PdCuAg3Au3 (space group C2) was studied in PET-OMAD-S (machine-learned potential), where its energy relative to the composition-weighted average of PdCuAu6 and PdCuAg6 in their I4/mmm forms equals -29.05 meV atom⁻¹.